Calculated properties

H-elimination step cyclo[C(CH2CH3)CH2CH2CH2CH2CH2]* → cyclo[C(CH2CH3)CH2CH2CH2CH2CH]* + H* on an Ru(0001) slab / rev-vdW-DF2 / C–H distance in the transition state, breaking bond 1.18 angstrom / abs(ν_imag) at the TS, rigid slab 221 1/cm / net adsorbate charge at the transition state from Bader analysis -0.10 e / ZPE correction to the forward barrier -0.03 eV